{"compound": "Sc2GaN3", "space_group": "P-3m1, #164", "system": "(0001) in-plane biaxial strain of +0.5%", "method": "PBEsol", "volume per atom [Å3/atom]": 10.6}
{"compound": "InGa3Te2Se2", "space_group": "P3m1, #156", "method": "HSE06@PBE", "theoretical direct gap E_g,dir [eV]": 0.831}
{"compound": "alpha-potassium bifluoride", "system": "uniaxial strain ∥ [100]: -0.75%", "method": "PBE", "unit cell dimension c [Å]": 6.915, "calculated density [g/cm³]": 2.285, "mean distance to the closest neighbouring atom [Å]": 1.563, "minimum distance from H to its nearest neighbors [Å]": 1.152, "first-shell H bond distance (max.) [Å]": 1.152, "mean transverse strain ε_trans [%]": 0.234, "expt.": "unstrained KHF2 (tetragonal, I4/mcm): a = 5.67, c = 6.81 Å; unstrained KHF2 (α, I4/mcm): density = 2.37 g/cm³ (relative density)"}
{"compound": "SnGeSi6", "space_group": "Cm, #8", "system": "Cm-ordered, unlike-pair fraction 50%", "method": "GFN1-xTB (tight binding)", "volume per atom [Å3/atom]": 23.3}